First-principles data

Q: What does r2SCAN meta-GGA give for tetragonal HfScGe in P4/nmm?
A: The ρλ along the worst axis is 56.1 ×10⁻¹⁶ Ω m².